Computed values

We ran r²SCAN on BaMgAg2V2O8 [P-3] and found that its theoretical E_gap is 3.19 eV.
When AsSeF [P63mc] is calculated with r²SCAN, the theoretical E_gap is 1.62 eV.
We ran HSE on Sr3In2O6 [I4/mmm] (-1.5% biaxial strain in the (001) plane) and found that its theoretical E_gap is 2.34 eV.
We ran GGA-PBEsol on W2Ru [I4/mmm] and found that its theoretical E_gap is 0.00 eV.
When Ti4TaC5 [I4/m] (on the lattice of Zr4TaC5) is calculated with revTPSS, the theoretical E_gap is 0.00 eV.
When Sc2PtAl4Pb2 [I4/mmm] (on the lattice of Sc2PtAl4Ge2) is calculated with TPSS, the theoretical E_gap is 0.00 eV.
When Lu4Sb2BiAs [R-3m] (R-3m order with 20% unlike pairs) is calculated with r²SCAN, the theoretical E_gap is 0.00 eV.
We ran PBEsol+D3(BJ) on C2H8CdI2N4Te2 [P21/c] and found that its theoretical E_gap is 2.31 eV.
When Hg7Cu [Fmmm] is calculated with HSE12s, the theoretical E_gap is 0.00 eV.
When CdCoF5 [Immm] (+3.6% shear strain between [010] and [001]) is calculated with v2-sregTM, the theoretical E_gap is 0.37 eV.
When PdTe5 [C2/m] (+2% biaxial strain in the (001) plane, other dimensions held) is calculated with WC, the theoretical E_gap is 0.00 eV.
We ran HSE on NbGeO4 [I-4] (on the lattice of VGeO4) and found that its theoretical E_gap is 0.00 eV.